Calculated properties

formula	symmetry	system	method	remark	result
ZrSn3TeS7	Pm, #6	-	DFT (LDA)	-	electronic density of states near the Fermi level (within about 0.4 eV) 0.146 states/eV per atom
Cs4Ga2H8ClF	I4/mmm, #139	-	DFT (r2SCAN)	-	formation enthalpy -0.61 eV/atom
W3Mo	C2/m	neutral W vacancy (site 3 of 3), 32-atom cell	hybrid DFT (HSE06)	-	electronic density of states near the Fermi level (within about 0.4 eV) 0.387 states/eV per atom
RhCo3Ag2	P1, #1	-	DFT-PBEsol	-	mean atomic volume 13.2 Å³ per atom
RhCo	P-3m1, #164	-	HISS	-	net spin moment 1.67 Bohr magnetons per atom
(010) SrYCuS3 surface	P21/m, #11	3.9 Å thick film	HISS	-	E_vac − E_VBM 5.93 eV
SrCuInSe3	P21/m, #11	neutral In monovacancy, relative to the pure elements, supercell of 24 atoms	DFT (r2SCAN)	-	formation energy 3.36 eV
Si13C	Imm2, #44	neutral Si monovacancy (site 1 of 7), simulation box of 28 atoms	hybrid DFT (HSE06)	-	computed ε(lowest unoccupied) − ε(highest occupied) 0.000 eV
Li2CdSiTe4	I-42m, #121	-	hybrid DFT (HSE06)	-	formation enthalpy -0.64 eV/atom
In3Ga2PAs4	Cm, #8	neutral Ga-on-In antisite (next to 2 As and 2 P), relative to the pure elements, supercell of 30 atoms	hybrid DFT (HSE06)	doubtful: it includes the strain energy of another functional's geometry	formation energy -0.15 eV
(100) triclinic copper(II) tungstate surface	P-1, #2	4.6 Å thick film	DFT-PBEsol	not the ground state	surface energy σ 2.59 J/m2
Ba3Hf2VO9	P-3m1	neutral Hf vacancy, 30-atom cell	hybrid DFT (HSE06)	-	degree of spin polarisation around E_F -27.66 %; total spin moment m_s of the cell 2 μ_B; highest spin magnetic moment among all atomic sites 0.640 μ_B
Sr2Cu4GeAs3	C222, #21	substitutional Hf on the Sr site, 1/6 substitution	DFT-PBEsol	doubtful: it relaxed to a cell whose proportions differ from the given one's by over 8%	substitutional energy 1.97 eV
(110) ZrAuZn2 surface	F-43m, #216	9.1 Å thick film	PET-OMat-S (machine-learned potential)	-	surface energy σ 1.12 J/m2
TiNb	I4/mmm	-	r2SCAN+SOC	-	mean atomic volume 17.6 Å³ per atom
Hf2VN3	P-3m1	W substituting for V, 1 in 4	DFT-PBEsol	doubtful	electronic density of states near the Fermi level (within about 0.4 eV) 0.508 states/eV per atom
Pd2In3	P-3m1, #164	substitutional Re on the Pd site, 1/12 substitution	DFT (r2SCAN)	doubtful	electronic density of states near the Fermi level (within about 0.4 eV) 0.327 states/eV per atom
Ti7Nb3Ga3Sb3	P-62m, #189	neutral Sb monovacancy, relative to the pure elements, supercell of 32 atoms	OFR2	doubtful: it includes the strain energy of another functional's geometry	formation energy 3.63 eV
Sr6GeN2	C2/m, #12	-	optB88-vdW	doubtful: it includes the strain energy of another functional's geometry	formation enthalpy -0.61 eV/atom
Nb8Ru	I4/mmm, #139	-	DFT-PBEsol	-	mean atomic volume 17.0 Å³ per atom
NbVSe4	C2/m, #12	-	HSE06+D3(BJ)	-	highest spin magnetic moment among all atomic sites 1.701 μ_B
ZrRhCuSi2	I-4m2, #119	substitutional Ag on the Cu site, 1/5 substitution	SOGGA11	-	electronic density of states near the Fermi level (within about 0.4 eV) 0.527 states/eV per atom
Sr2Si2S3O3	Fmmm	-	DFT (LDA)	-	electronic density of states near the Fermi level (within about 0.4 eV) 0.197 states/eV per atom
Zr3C2N	P-3m1	-	DFT (r2SCAN)	-	electronic density of states near the Fermi level (within about 0.2 eV) 0.167 states/eV per atom
TiCu7Au2	C2/m, #12	-	MACE-MPA-0 (machine-learned potential)	-	Voigt–Reuss–Hill shear modulus 40.82 GPa; polycrystalline Young's modulus (Hill) 111.3 GPa; maximum zone-centre phonon frequency ω_max of the modelled cell 240.1 cm⁻¹; mixing energy relative to TiAu9 and TiCu9 in the C2/m structure -19.81 meV atom⁻¹; Poisson's ratio (Hill) 0.363; longitudinal wave speed c_L in a polycrystal 4.203 km s⁻¹
ThCr2Si2-type BaRh2As2	I4/mmm	(101) surface, 7.7 Å film	PET-MAD-S 1.6 (machine-learned potential)	-	surface energy σ 0.88 J/m2
P4Se3S3	P21, #4	-	PBEsol+D3	doubtful	directional harmonic mean hole mass ⟨1/m_h*⟩⁻¹ 2.786 m0
VMo3Ge5Si3	Pm, #6	-	hybrid DFT (HSE06)	-	electronic density of states near the Fermi level (within about 0.4 eV) 0.203 states/eV per atom
LaZr4Se8	R-3m	Br substituting for Se (3-fold site), 1 in 16	BEEF-vdW	doubtful: it includes the strain energy of another functional's geometry	substitutional energy 0.02 eV
(11-20) YCuP surface	P-6m2, #187	11.7 Å thick film	DFT (r2SCAN)	doubtful	electronic density of states near the Fermi level (within about 0.2 eV) 0.554 states/eV per atom
L12 Pt3Pb	Pm-3m, #221	-	BEEF-vdW	-	incompressibility 150 GPa
Ag2PO4	Fddd, #70	-	DFT (LDA)	-	electronic density of states near the Fermi level (within about 0.4 eV) 0.340 states/eV per atom